{"formula": "CrC2", "sg": "P6/mmm", "case": "lattice parameters set to CrB2 values", "xc": "HISS", "magnetic moment [μB per atom]": 1.09}
{"formula": "Ta5Au", "sg": "C2/m", "xc": "hybrid DFT (HSE06)", "formation energy [eV per atom]": -0.07}
{"formula": "Sc2GaN3", "sg": "C2/c", "case": "lattice parameters set to Sc2InN3 values", "xc": "hybrid DFT (HSE06)", "mean distance to the nearest neighbour [Å]": 2.218, "mean distance from the Ga site to its 6 nearest neighbours [Å]": 2.253}
{"formula": "BaIn2Ga2", "sg": "I4/mmm", "xc": "AM05", "calculated band gap [eV]": 0.00}